Simulation summary

## AgAl3As2Te2 in P-4m2
HSE06 with spin-orbit coupling results
minimum direct gap minus fundamental gap from HSE06 with spin-orbit coupling: 0.03 eV
HSE06 band gap reduction due to spin-orbit coupling: 0.07 eV

## A15 Ta3Au in Pm-3n, (110) surface
r2SCAN meta-GGA results
E_surf: 2.63 J m-2

## Y5Se4S in I4/mmm
r2SCAN+rVV10 results
volume: 23.1 A^3/atom

## HfZr2N in C2221, (201) surface plane
r2SCAN meta-GGA results
E_surf: 1.98 J m-2

## Sr2GdMoO6 in P21/c
r2SCAN+U results
shear modulus of elasticity: 66 GPa
Young's modulus (Y): 171 GPa

## Ni4GaGe3 in Pmc21
r2SCAN+rVV10 results
enthalpy of formation: -0.30 eV atom⁻¹

## Ni3RuSi2 in Pmc21, (010) surface, no spin
r2SCAN meta-GGA results
workfunction: 4.92 eV

## dysprosium (Dy) in P63/mmc, (10-13) surface plane
r2SCAN+rVV10 results
workfunction: 3.17 eV
experiment: Dy (A3 (hcp), P63/mmc): work function 3.09 eV (thermionic)

## Nb2Te9 in P-1
r2SCAN+rVV10 results
enthalpy of formation: -0.33 eV atom⁻¹

## CdZn2Te3 in Imm2, temperature: 300
Boltzmann equation in r2SCAN+rVV10 results
Tr(κ_L)/3 at 300 K from DFT (r2SCAN) and the Boltzmann transport equation: 7.01 W/m-K
lowest directional κ_L at 300 K (r2SCAN, phonon BTE): 6.53 W/m-K
r2SCAN Boltzmann-transport lattice thermal conductivity anisotropy (highest/lowest direction) at 300 K: 1.15
average phonon broadening relative to mode frequency at 300 K from the BTE with the r2SCAN functional: 1.27 %
proportion of κ_L due to wave-like phonon tunnelling at 300 K (Boltzmann equation, r2SCAN): 1.08 %

## Rb2DyP5O15 in Cc, (010) surface plane
r2SCAN meta-GGA results
E_surf: 0.72 J m-2

## Ca6MnSc(BO3)6 in P-1
r2SCAN+U results
K_0: 69 GPa

## Y2CuSe in R-3m
r2SCAN+rVV10 results
computed band gap: 0.00 eV

## Sr2RuTaO6 in P21/c, (010) surface plane
r2SCAN meta-GGA results
E_surf: 1.36 J m-2

## Hf3SnO8 in P2
Boltzmann equation in r2SCAN results
proportion of κ_L due to wave-like phonon tunnelling at 300 K (Boltzmann equation, r2SCAN): 2.69 %
r2SCAN Boltzmann-transport lattice thermal conductivity anisotropy (highest/lowest direction) at 300 K: 1.55
lowest directional κ_L at 300 K (r2SCAN, phonon BTE): 8.49 W/m-K
average phonon broadening relative to mode frequency at 300 K from the BTE with the r2SCAN functional: 1.28 %
Tr(κ_L)/3 at 300 K from DFT (r2SCAN) and the Boltzmann transport equation: 11.41 W/m-K
r²SCAN κ_l,avg at T = 300 K and grain size d = 20 nm: 4.23 W/m-K

## LuAuO2 in R-3m
r2SCANh results
volume: 15.6 A^3/atom